N vacancy in the near-interface region of Si3N4 on polar-face Al0.25Ga0.75N, 5.9 Å into Al0.25Ga0.75N from interface 2, N-polarity (000-1) face of Al0.25Ga0.75N touching Si3N4, 2 bonds to Al and 2 to Ga by r²SCAN (remark: one site in one model; the same calculation in HSE06 missed its lab check) → E_t − E_v (+1/0), Al0.25Ga0.75N 2.73 eV
V_N near the Al2O3/Al0.25Ga0.75N(0001) interface, 1.5 Å into the Al0.25Ga0.75N from its (0001) gallium-face interface with Al2O3 (interface 1) by TASK (remark: one site in one model; a metastable level in HSE06; the defect moves or rebonds away from this site; includes a wider rearrangement of the stack; an unsure charge correction; the same calculation in HSE06 missed its lab check) → E_t − E_v (+2/+1), Al0.25Ga0.75N 1.31 eV
a Ga dangling bond (backed by three N) with Ge in place of the Ga near the interface of SiO2 on the polar faces of Al0.25Ga0.75N, 0.6 Å into the Al0.25Ga0.75N from interface 1, the metal face, (0001), of Al0.25Ga0.75N against SiO2 by TASK (remark: one site in one model; a metastable level in HSE06; includes a wider rearrangement of the stack; the carrier is trapped on other atoms nearby; the same calculation in HSE06 missed its lab check) → E_t − E_v (0/-1), Al0.25Ga0.75N 3.48 eV